Computed values

Task: estimate the DFT-r2SCAN result for a neutral O vacancy in YTa3O9 (P21/m).
Answer: ΔM_tot per vacancy 1.63 Bohr magnetons